Calculated properties

1. Nb8Ni3Au in C2/m: HISS+SOC theoretical bandgap 0.00 eV